First-principles data

| Formula | Space group | System | Functional | Remark | Result |
|---|---|---|---|---|---|
| Sr5Ga2Al3Sn | P-6m2 | neutral Al vacancy, 33-atom cell | PBEsol | - | density of states within about 0.4 eV of the Fermi energy 0.401 states/eV per atom |
| MgTaN2 | I4_1/amd, No. 141 | carbon at the nitrogen position (C(N)), 1 out of 16 | HSE06 | - | density of states within about 0.4 eV of the Fermi energy 0.144 states/eV per atom |
| Cd3HgS2SeTe | Amm2, No. 38 | - | r2SCAN | - | theoretical density 5.830 g cm⁻³; avg. NN distance rNN 2.611 Å; unit-cell parameter a 4.344 Å; unit-cell parameter b 8.675 Å; unit-cell parameter c 12.22 Å; average distance from Cd to its 4 nearest neighbors 2.655 Å |
| ScRh4Ga3(10-10) slab | R-3m, No. 166 | thickness t = 5.0 Å | PBEsol | - | density of states within about 0.2 eV of the Fermi energy 0.618 states/eV per atom |
| Ta3C2 | R-3c | (0001) surface, 9.9 Å film | r2SCAN | - | surface energy σ 3.61 J/m² |
| LiZn2GaO4 | I-42m | - | DD-r2SCANH | - | calculated max. energy gap near EF 4.898 eV; calculated energy of the lowest unoccupied state relative to the highest occupied state 4.898 eV |
| Ga3P2As(010) slab | Cc, No. 9 | thickness t = 5.8 Å | HISS | - | ionization potential (IP) 6.02 eV |
| double perovskite Sr2CoOsO6(100) slab | I4/m, No. 87 | thickness t = 11.0 Å | r2SCAN | doubtful: the run may have ended in a false, metastable or unconverged electronic or spin state | ionization potential (IP) 4.58 eV |
| CaLaZn(100) slab | I4mm, No. 107 | thickness t = 7.2 Å | PBEsol | - | density of states within about 0.2 eV of the Fermi energy 1.216 states/eV per atom |
| YCu6Ga6 | C2/m, No. 12 | mercury at the gallium position (Hg(Ga)) (site 3 of 3), 1 out of 12 | PBEsol | - | substitution energy 0.73 eV |
| Hf3ZrTiN5 | R3m | Se substituting for N (site 2 of 5), 1 in 20 | PBEsol | - | density of states within about 0.4 eV of the Fermi energy 0.333 states/eV per atom |
| Y6VO12 | R-3 | neutral Y vacancy, 38-atom cell | HSE06 | - | density of states within about 0.4 eV of the Fermi energy 0.003 states/eV per atom; net μ_spin per cell 5 μ_B; largest on-site spin moment 0.791 μ_B |
| Zr5NbAu2 | P-4m2 | - | PBEsol | - | density of states within about 0.4 eV of the Fermi energy 0.902 states/eV per atom; Nb3Au–Zr3Au mixing energy (Pm-3n endmembers as reference) -4.706 meV/atom |
| SrHf3As4 | P63/mmc | Ti substituting for Hf (site 2 of 2), 1 in 18 | HSE06 | doubtful: it includes the strain energy of another functional's geometry | substitution energy 0.59 eV |
| Hf6CrSnPb | P-6, No. 174 | - | OFR2 | - | formation energy -0.17 eV/atom |
| Sr2Pt3InGe4 | P-4m2 | neutral Sr vacancy, 30-atom cell, from the pure elements | HSE06 | doubtful: it includes the strain energy of another functional's geometry | ΔEf 3.80 eV |
| Ta2Ru(110) slab | P4/mmm, No. 123 | thickness t = 9.0 Å | LDA | doubtful: it includes the strain energy of another functional's geometry | surface energy σ 2.74 J/m² |
| Bi2MnNiO6 | P21/c | Sb substituting for Bi, 1 in 8 | BEEF-vdW | doubtful: it includes the strain energy of another functional's geometry | substitution energy 0.43 eV |
| WMo3S6Te2 | P3m1 | Fe substituting for Mo (site 3 of 3), 8.33% Fe | mTASK | doubtful: the moment doesn't fit the electron count, so bands are partly filled on this k-mesh | net μ_spin per cell 2.647 μ_B; largest on-site spin moment 3.202 μ_B |
| Pd2Au6Al(110) slab | C2/m, No. 12 | thickness t = 11.6 Å | r2SCAN | - | work function 4.82 eV |
| Li2MnF5 | C2/c, No. 15 | neutral manganese monovacancy (V(Mn)), supercell size: 32 atoms | PBEsol+DMFT | - | maximum long-time d-shell magnetic moment in the paramagnetic phase 2.950 μ_B; maximum instantaneous local moment of a d shell 3.104 μ_B |
| Co2ZrSi2 | I4/mmm, No. 139 | gallium at the zirconium position (Ga(Zr)), 1 out of 5 | TM | - | density of states within about 0.4 eV of the Fermi energy 0.547 states/eV per atom |
| CdHg2Zn2Se5(100) slab | I-4m2, No. 119 | thickness t = 8.3 Å | HSE06 | - | surface energy σ 0.24 J/m² |
| ZnMoN2 | P6_3mc, No. 186 | neutral zinc on the molybdenum site (Zn(Mo)), vs. pure elements, 32 atoms/cell | PBEsol | - | ΔEf 5.73 eV |
| SrPdAu4 | P-6m2, No. 187 | hafnium at the strontium position (Hf(Sr)), 1 out of 6 | HSE06 | - | density of states within about 0.4 eV of the Fermi energy 0.310 states/eV per atom |
| ScRu2P2 | I4/mmm | - | PET-OMat-S (machine-learned potential) | - | lowest zone-center optical phonon frequency (negative if imaginary) 112.6 cm-1 |
| Fe4Ni5 | - | (100) film, about 11 Å thick ({110} on the underlying cubic axes), with Ru for the outermost Fe | mBEEF | - | work function 4.34 eV |
| La3PdCu3 | C2, No. 5 | lutetium at the lanthanum position (Lu(La)) (12-fold site), 1 out of 15 | SOGGA11 | - | density of states within about 0.4 eV of the Fermi energy 0.828 states/eV per atom |
| MnPd2O6 | P-31m, No. 162 | two-dimensional structure, 1L nanosheet | HSE12 | - | me* 1.04 mₑ |
| Cu2ZnGaTe4 | I-42m, No. 121 | neutral copper monovacancy (V(Cu)), vs. pure elements, 32 atoms/cell | r2SCAN | - | ΔEf 0.94 eV |
| BaPdSbO6 | P312, No. 149 | - | r2SCAN | without LO-TO splitting | top zone-centre optical mode 643 cm-1 |
| Ti3PdNi3P4 | Pm | - | r2SCAN | - | formation energy -0.98 eV/atom |